First-principles data

crystal  theory  remark  hole barrier [eV]
CoPt–a-Al2O3 interface  r²SCAN with HSE06 band edges  a learned potential made the glass; doubtful  3.37
Ba3Zr on amorphous HfO2  r²SCAN with HSE06 band edges  a learned potential made the glass; doubtful  4.61
PtRu–a-SiO2 interface  r²SCAN with HSE06 band edges  a learned potential made the glass; doubtful  4.31
I4/mcm Fe2B(101) on Fm-3m PbS(110)  r²SCAN+rVV10 with HSE06 band edges  this method failed a lab check: a barrier's change between two metals on one substrate  0.685